Simulation summary

Q: What does RPBE + defect scattering theory give for zinc in an interstitial position in cobalt disilicide [Fm-3m, #225] (remark: not checked against measurements; may not be converged with the cell's size)?
A: The residual resistivity per atomic percent in the dilute limit is 5.23 μΩ cm per at.%.

Q: What does optB88-vdW//r2SCAN+rVV10 give for AlCl3 adsorbed on a full inhibitor layer of butanethiol (bound by BuSH → C4H9S* + ½ H2; 6.1 per nm²) on clean Cu(111) surface (cell footprint 1.48 nm²) (remark: not checked against measurements)?
A: The adsorption energy for molecular (undissociated) adsorption, negative if favorable is -0.52 eV.

Task: estimate the r2SCAN+rVV10 result for initially clean InP(110) with 8.2 adsorbed HCl molecules per nm² (simulation cell with a 1.47 nm² cross-section parallel to the surface) (remark: a rebuilt layer, which a real surface needn't reach; from a provisional projection).
Answer: average H–P ICOHP of added H bonded to 1 P -6.55 eV and ⟨ICOBI⟩(H–P), added H, CN_P = 1 0.96

Task: estimate the rev-vdW-DF2 result for an adlayer of tmeda on Ni(111) (0.85 nm² cell, tmeda: tetramethylethylenediamine).
Answer: work function Φ at 1.2 nm⁻² 3.28 eV, mean Bader charge per adsorbate at 1.2 per nm² 0.08 e, work function Φ at 2.4 nm⁻² 3.18 eV and mean Bader charge per adsorbate at 2.4 per nm² 0.01 e

Task: estimate the optB86b-vdW on r2SCAN geometries result for niobium vacancy diffusion in Nb4N3 [I4/mmm, #139] (matrix self-diffusion) (remark: not checked against measurements; activation energies built on it missed their lab check).
Answer: E_m in the (001) plane 3.06 eV and upper bound on the migration barrier for three-dimensional diffusion 4.22 eV

Q: What does HSE06 hybrid DFT give for V_O + 2 F near the m-HfO2(001)/a-SiO2 interface (distance to interface 1 = 0.2 Å, in m-HfO2) (remark: one site in one model; the defect moves or rebonds away from this site; includes a wider rearrangement of the stack; not checked against measurements)?
A: The passivation reaction energy (negative if exothermic) exchanging atoms with F2 molecules (Fermi level at mid-gap of monoclinic HfO2) is -6.04 eV and the passivation reaction energy (negative if exothermic) from 2 HF, releasing H2 (Fermi level at mid-gap of monoclinic HfO2) is -0.23 eV.

Task: estimate the LAK ΔSCF on r2SCAN geometries result for a Zn atom (with a share of the trapped electrons; neighbours O at 1.88, 1.99 and 2.09 Å; nearest metal Zn at 2.49 Å; 1.83 Å from the defect) at an O vacancy (charge 0; the missing O was bonded to 1 Ga and 3 Zn; nearest metals Zn at 1.3 Å, Zn at 1.6 Å, Zn at 1.8 Å, Ga at 2.3 Å and Zn at 3.3 Å) in gallium zinc oxide (amorphous, 1 Ga per 5 Zn) (remark: not checked against measurements; a learned potential made the glass).
Answer: Zn 2p XPS binding energy shift vs. the mean over Zn atoms in the defect-free film -0.28 eV

Task: estimate the ωB97M-V//ωB97X-D3(BJ) result for the gas-phase dissociation IrCl(OH) → Ir(OH) + Cl (remark: not checked against measurements).
Answer: energy required to break the bond at T = 0 K 4.02 eV

Task: estimate the transition-state theory on optB88-vdW//r2SCAN+rVV10 result for the reaction Hf(NEtMe)4 → Hf(NEtMe)3* + NEtMe* (Hf(NEtMe)4 = tetrakis(ethylmethylamido)hafnium) at a full inhibitor layer of pyridine (bound by pyridine → C5H4N* + ½ H2; 4.7 per nm²) on clean W(110) surface (lateral cell area 1.48 nm², under 10 Pa of gas) (remark: not checked against measurements; from a constrained structure, not a true saddle; the inhibitors move aside, over an unknown barrier; with estimated vibrations).
Answer: lg(k/s⁻¹) for the reaction starting from the adsorbed state, 250 °C -44.3

Task: estimate the LAK on r2SCAN geometries result for an O atom (neighbours In at 2.07 Å (which has 5 O), In at 2.13 Å (6 O), In at 2.18 Å (6 O); 2.93 Å from the defect) at an O vacancy (charge +1; the missing O was bonded to 3 In and 1 Ga; nearest metals Ga at 1.8 Å, In at 2.3 Å, In at 2.5 Å, In at 2.7 Å and Ga at 3.3 Å) in a-InGaZnO4 (low density, 5.53 g/cc) (remark: not checked against measurements; a learned potential made the glass; this form is never the stable one in HSE06).
Answer: one-third of the trace of the ¹⁷O hyperfine tensor -69.1 MHz, smallest-magnitude principal value of the ¹⁷O hyperfine tensor -58.2 MHz, ¹⁷O hyperfine principal value (intermediate in magnitude) -59.1 MHz and largest-magnitude principal value of the ¹⁷O hyperfine tensor -89.9 MHz

Q: What does r2SCAN meta-GGA give for an In atom (bonded to 5 O at 2.06 to 2.34 Å) in amorphous 3:2:1 indium-gallium-zinc oxide (defect-free, melt-quenched sample 2) (remark: such values missed their lab check, which had only other elements; a learned potential made the glass)?
A: The ¹¹⁵In quadrupolar coupling constant C_Q is -214 MHz and the quadrupolar asymmetry is 0.44.

Task: estimate the r2SCAN meta-GGA result for polar orthorhombic (Pca21) Hf0.5Zr0.5O2 with Yb on 12.5% of the cation sites and compensating vacancies on 3.12% of the O sites (at zero stress, single quasirandom Hf14Zr14Yb4O62 supercell without domain walls, tensor axes: 1 long axis, 3 along P (P = 0 in fluorite)) (remark: not checked against measurements).
Answer: stiffness coefficient C44 74 GPa, stiffness coefficient C55 59 GPa and stiffness coefficient C66 98 GPa

Task: estimate the r2SCAN+rVV10 result for the etch step (*Si)2(*SiH)SiF + HF(g) → (*Si)2SiF2 + *SiH2 (HF breaking the Si-Si dimer bond; doped with As; As in place of a subsurface Si, two bonds from the site) on Si(100)-(2×1):H with one H per dimer atom (computational cell spanning 1.18 nm² in the surface plane) (remark: a state is metallic, and so sensitive to the k-mesh; for very heavy doping, and the dopant's effect is uncertain by about 0.1 eV).
Answer: zero-point energy correction to the reaction energy relative to the separated reactants 0.03 eV

Task: estimate the B2GP-PLYP-D3(BJ)//ωB97X-D3(BJ) result for the gas-phase dissociative ionization e⁻ + SiHBr3 → SiBr3 + H⁺ + 2 e⁻ (remark: not checked against measurements).
Answer: thermodynamic threshold (T = 0 K) 17.20 eV

Task: estimate the HSE06 on r2SCAN geometries result for an O atom (bonded to 2 In and 2 Zn; 3.18 Å from the defect) at an O vacancy holding one H (charge -1; as H on metal; the missing O was bonded to 3 In and 1 Zn; nearest metals In at 1.7 Å, Zn at 2.0 Å, Zn at 2.2 Å, Zn at 2.7 Å and Zn at 3.0 Å) in indium zinc oxide (amorphous, 1 In per 3 Zn) (remark: such values missed their lab check; a learned potential made the glass; it may ionize in a larger cell; metals trap two of the electrons, and in HSE06 such forms are almost never as stable as charge +1).
Answer: ¹⁷O C_Q 3.13 MHz

Q: What does DD-PBE0 on HSE06 geometries give for Ge on Si's site next to a vacancy of C in 4H-SiC [P63mc] (4H polytype, charge -1, spin 1/2, on the hexagonal site of C and the hexagonal site of Si, about C1 symmetry, nucleus: Si with 3 C at 1.91 to 2.02 Å and 1 Si at 2.56 Å, 2.96 Å from the atom with the most spin)?
A: The integrated spin magnetization in the atom's Voronoi volume is 0.075 electrons.